Formula  Space group  Case  Functional  Remark  Result
MgCuPdAu  Pmmm  lattice fixed to that of MgPtPdAu  DFT (r2SCAN)  -  λe-ph 0.159; electron mean free path at 300 K 28.15 nm
TiWAl  Cmcm  lattice fixed to that of VWAl  DFT (r2SCAN)  -  λe-ph 0.706; electron mean free path at 300 K 3.499 nm
Ta5Mo3  Pmm2  -  DFT (r2SCAN)  -  λe-ph 0.463; electron mean free path at 300 K 7.589 nm
HfVW2  F-43m  lattice fixed to that of NbVW2  DFT (r2SCAN)  -  λe-ph 0.597; electron mean free path at 300 K 4.592 nm
ScTi2B4  Immm  -  DFT (r2SCAN)  -  λe-ph 0.316; electron mean free path at 300 K 7.614 nm
TaZrMo2P4  Pmm2  -  DFT (r2SCAN)  -  λe-ph 0.269; electron mean free path at 300 K 7.746 nm
CaRh2B2  Fddd  -  DFT (r2SCAN)  -  λe-ph 0.222; electron mean free path at 300 K 11.38 nm
Hf3TaC4  Cmmm  -  DFT (r2SCAN)  -  λe-ph 0.384; electron mean free path at 300 K 10.91 nm
Ti2TaMo3  P2/m  -  DFT (r2SCAN)  -  λe-ph 0.794; electron mean free path at 300 K 3.338 nm
IrAg3  Pm-3m  -  DFT (r2SCAN)  -  λe-ph 0.262; electron mean free path at 300 K 11.60 nm
Hf2LiGa  Fm-3m  lattice fixed to that of Hf2CuGa  DFT (r2SCAN)  -  λe-ph 0.252; electron mean free path at 300 K 7.303 nm
ZnZr3  Cmcm  lattice fixed to that of MgZr3  DFT (PBEsol)  doubtful  λe-ph 1.479; electron mean free path at 300 K 0.767 nm
MgScAu2  Fm-3m  -  DFT (PBEsol)  doubtful: two programs disagree under PBEsol  λe-ph 0.434
CaYAgIn  F-43m  -  DFT (r2SCAN)  doubtful: two programs disagree under PBEsol  λe-ph 0.478
ordered TaW0.5Mo0.5C2  Amm2  -  DFT (r2SCAN)  -  λe-ph 0.931; electron mean free path at 300 K 2.350 nm
ScHf2N  Cmmm  on the lattice of ScTi2N  DFT (PBEsol)  -  λe-ph 0.393; electron mean free path at 300 K 6.291 nm
TiRuAl4  Amm2  -  DFT (r2SCAN)  -  λe-ph 0.274; electron mean free path at 300 K 8.202 nm
cubic Laves phase ZrCo2  -  -  DFT (PBEsol)  -  λe-ph 0.515; electron mean free path at 300 K 2.227 nm
SrZn  Cmcm  -  DFT (r2SCAN)  -  λe-ph 0.558; electron mean free path at 300 K 5.011 nm
ordered Hf0.25Ti0.75N  Pm-3m  -  DFT (r2SCAN)  -  λe-ph 0.894; electron mean free path at 300 K 3.017 nm
beta-LiAl  Fd-3m  -  DFT (r2SCAN)  -  λe-ph 0.230; electron mean free path at 300 K 13.73 nm
Zr3Ga  Pm-3m  -  DFT (r2SCAN)  doubtful: two programs disagree under PBEsol  λe-ph 0.466
Au3Ag  Cmmm  -  DFT (r2SCAN)  -  λe-ph 0.205; electron mean free path at 300 K 30.38 nm
Sr2CuGe  Amm2  -  DFT (r2SCAN)  -  λe-ph 0.393; electron mean free path at 300 K 4.840 nm